Computed values

r2SCAN+rVV10 predicts that GaAl3N3Sb (space group P3m1) has a unit-cell parameter a of 3.099 Å, a lattice parameter c of 13.89 Å, a density ρ of 4.520 g/cm³, an average nearest-neighbor distance ⟨d_NN⟩ of 2.008 Å and an average layer-to-layer distance of 13.89 Å.